DFT results

Task: estimate the DFT (r2SCAN) result for the (O_i–Si_Zr) defect complex in baddeleyite (ZrO2) (charge 0, atom: Zr with 8 O at 2.07 to 2.44 Å, 2.4 Å from the defect).
Answer: Zr Bader charge q (ground state) 2.66 e and Zr Bader charge variation ΔQ with respect to the perfect lattice 0.00 e